{"compound": "CaNi4B4", "space_group": "P42/nmc", "method": "PBE", "calculated E_gap [eV]": 0.0}